compound & symmetry & method & remark & bandgap difference (lowest direct − fundamental, DD-r2SCANH) [eV] \\
\hline
LuTa3O9 & P21/m & DD-r2SCANH with spin-orbit coupling & - & 0.13 \\
Ruddlesden–Popper Ba3Zr2O7 & - & DD-r2SCANH with spin-orbit coupling & - & 0.14 \\
ordered ZnTe0.25Se0.75 & #160 & DD-r2SCANH with spin-orbit coupling & - & 0.00 \\
Ag2MgGeSe4 & #7 & DD-r2SCANH with spin-orbit coupling & - & 0.00 \\
Rb2ZnSnS4 & #82 & DD-r2SCANH with spin-orbit coupling & - & 0.00 \\
Ga2Al4O9 & #165 & DD-r2SCANH with spin-orbit coupling & - & 0.04 \\
Ag4Hg3Sn2Se9 & #1 & DD-r2SCANH with spin-orbit coupling & - & 0.00 \\
3C-SiC & F-43m & DD-r2SCANH & - & 3.50 \\
Ba3Sm2WO9 & #71 & DD-r2SCANH & 4f levels left out & 0.00 \\
ordered Hg0.5Cd0.5O & #12 & DD-r2SCANH with spin-orbit coupling & - & 0.02 \\
Ca2HgSe3 & #9 & DD-r2SCANH with spin-orbit coupling & - & 0.04 \\
Ag2CdSiTe4 & #82 & DD-r2SCANH with spin-orbit coupling & - & 0.00 \\
Ag2ZnGeS4 & I-42m & DD-r2SCANH with spin-orbit coupling & - & 0.00 \\
ordered Mg0.5Hg0.5Se & #122 & DD-r2SCANH with spin-orbit coupling & - & 0.00 \\
scandium metaphosphate (ScP3O9) & #9 & DD-r2SCANH & - & 0.08 \\
Tl2TiO3 & #62 & DD-r2SCANH with spin-orbit coupling & - & 0.13 \\